First-principles data

C1 Sc2(0001) slab (space group #166)
functional: DFT-r2SCAN
work function: 3.8 eV

Ga2SeS2 (space group I41md)
functional: r2SCAN+rVV10
static permittivity that screens a point charge: 7.6

MgCr2O4 (space group Fd-3m), element: O, u: Cr 3.5
functional: r2SCAN+U with 3.5 eV on Cr
energy of a vacancy of O in a face: 5.11 eV

ordered Mg0.5Hg0.5Te (space group #160)
functional: DFT-HSE06
computed band gap: 1.0 eV

Ti3P-type Nb3Si (space group P42/n), interstitial He
functional: DFT-r2SCAN
binding energy of one added He atom: -3.33 eV
volume that one added He atom takes up: 5.1 Å³
change of the cell's net moment with one He atom added: 0.00 μB

K1 O4 Rb1 Te1 (space group #40)
functional: DFT-r2SCAN
density: 3.60 g/cm³
energy above competing phases: 32 meV/atom
cohesive energy: 3.68 eV/atom

As2 Cu1 In3 Se2 (space group #115), interstitial lithium
functional: the study of a defect (r2SCAN+rVV10, against HSE06's band edges)
defect's formation energy in mid-gap, under the growth that favours it: 0.73 eV
interstitial's formation energy in mid-gap, from its element: -1.23 eV

Mn1 Pt1 Sb1(331) slab (space group #216)
functional: DFT-r2SCAN
surface energy: 1.1 J/m²

wurtzite CoO
functional: r2SCAN+U
largest atomic moment: 2.46 μB
magnetisation: 0.00 T
lead of parallel spins over the best other order: -56 meV per magnetic atom
experiment: CoO (Fm-3m): ordered moment 3.8 μB (for Co, bulk)

Fe5 Ni2 (space group #139)
functional: DFT-r2SCAN
density: 8.21 g/cm³
energy above competing phases: 46 meV/atom
cohesive energy: 4.69 eV/atom
states at Fermi level: 0.83 per eV per atom

CuInTeS (space group I212121), (110) surface
functional: r2SCAN+rVV10
semilocal ionisation energy: 4.99 eV
semilocal electron affinity: 4.58 eV

Ga1 Mg2 N4 P1 (space group #82)
functional: DFT-HSE06
least vertical distance from the electrons' band to the next, near its edge, in HSE06, up to 5 eV: 0.05 eV

N10 Pb1 Si7(011) slab (space group #7)
functional: DFT-r2SCAN
remark: may be polar
surface energy: 2.2 J/m²

Zr2AlC MAX phase(10-10) slab
functional: DFT-PBEsol
surface energy: 1.8 J/m²

Ge1 Ru2 (space group #62)
functional: DFT-HSE06
computed band gap: 0.0 eV

Ag3 Sb1 Se4 (space group #31)
functional: DFT-HSE06
computed least direct gap: 0.68 eV
computed band gap with spin-orbit coupling: 0.62 eV
density: 5.64 g/cm³
energy above competing phases: -11 meV/atom